r2SCAN+U run on Ag2Ni2PtO6 [C2/m] finished: Ag 4d orbital occupancy per atom = 9.7, centroid of the occupied Ag 4d PDOS (EF = 0) = -3.04 eV, Ni 3d orbital occupancy per atom = 8.2, centroid of the occupied Ni 3d PDOS (EF = 0) = -3.28 eV, Pt 5d orbital occupancy per atom = 7.5, centroid of the occupied Pt 5d PDOS (EF = 0) = -4.07 eV
r²SCAN run on Au₂GeBi₂ [P1̄, no. 2] finished: Bi 6s orbital occupancy per atom = 1.9, centroid of the occupied Bi 6s PDOS (EF = 0) = -10.92 eV, Bi 6p orbital occupancy per atom = 3.1, centroid of the occupied Bi 6p PDOS (EF = 0) = -3.01 eV